First-principles data

MgCo5(P2O7)4 (P1, No. 1) by r2SCAN+U => cell volume per atom 11.7 A^3/atom
UZrRh6 (P4/mmm, No. 123) by r2SCAN => average Bader volume of U 16.1 Å^3, average Bader volume of Zr 12.1 Å^3, average Bader volume of Rh 16.0 Å^3
C15H14F2N2Si (P-1, No. 2) by r2SCAN+rVV10 => electron band mass 11.00 mₑ
skutterudite Sn3Ir2S3 by r2SCAN => formation energy -0.56 eV per atom
Sr2Pt4CuSb3 (P-4m2) by r2SCAN => antimony 5p occupation number per atom 3.7, Sb 5p-band center vs. E_F (occupied states) -3.95 eV
SrOsCl6 (R-3m, No. 166) by r2SCAN+rVV10 => electron effective mass m_n* (density of states) 8.9 mₑ, effective density of states in the conduction band at 300 K 6.7e+20 cm⁻³, separation between the lowest conduction band and the next one of the same spin 0.00 eV, effective mass of a hole (m*_h) 7.6 mₑ, effective hole mass for density of states calculations 6.6 mₑ, N_V (300 K) 4.3e+20 cm⁻³
Cs4YNp3S8 (R-3m, No. 166) by r2SCAN+rVV10 => cell volume per atom 30.0 A^3/atom
Ba2Cd2P3 (C2/m, No. 12) by r2SCAN+rVV10 => electron band mass 0.44 mₑ
Rb2MnSc2S6 (C2/m) by r2SCAN shifted to the HSE06 gap => n (λ = 589 nm, E nearly ⊥ ab) 2.48, refractive index for 589 nm light polarised parallel to the b-axis 2.82, refractive index n at 9° from [100] (λ = 589 nm) 2.93
WMnFeAl (F-43m) by r2SCAN => C11 478 GPa, C12 160 GPa, C44 168 GPa
HfZrNi10 (Pmmm, No. 47) by r2SCAN => shortest Ni–Ni distance 2.34 angstrom, Hf–Ni nearest-neighbor distance 2.70 angstrom, Zr–Ni nearest-neighbor distance 2.71 angstrom
Na3Sr2F7 (I4/mmm, No. 139) by r2SCAN + SOC => VB spin splitting 0.00 meV, valence-band spin-splitting coefficient α 0.00 eV Å, conduction-band spin splitting Δ_c 0.00 meV, conduction-band spin-splitting coefficient α 0.00 eV Å